Computed values

* the gas-phase reaction Sn(OtBu)4 + NH3 → Sn(NH2)(OtBu)3 + tBuOH: transition-state theory on ωB97M(2)//PBE0-D3(BJ) (remark: not checked against measurements; the barrier from the reactants' complex may be much higher) log10 of the rate per molecule in s⁻¹ under 100 Pa of the co-reactant (200 °C) -2.4, log10 of the rate per molecule in s⁻¹ under 100 Pa of the co-reactant (300 °C) -1.5, log10 of the rate per molecule in s⁻¹ under 100 Pa of the co-reactant (400 °C) -0.9